{"compound": "SrMg5Zn2", "space_group": "Immm, No. 71", "method": "r2SCAN meta-GGA", "small-sphere absorption in water over the 400–700 nm range [μm²/μm³]": 14, "small-sphere absorption in water over the 700–1350 nm range [μm²/μm³]": 3.8}